{"compound": "Ag2CdGeO4", "space_group": "I-4", "method": "HSE06 with spin-orbit coupling", "E_inv (HSE06, negative for inverted bands) [eV]": 1.53, "energy gap Eg from HSE06 with spin-orbit interaction [eV]": 0.81, "HSE06 topologically non-trivial gap [eV]": 0.00}
{"compound": "B2 strontium oxide", "method": "HSE06 with spin-orbit coupling", "E_inv (HSE06, negative for inverted bands) [eV]": 4.36, "energy gap Eg from HSE06 with spin-orbit interaction [eV]": 4.33, "HSE06 topologically non-trivial gap [eV]": 0.00}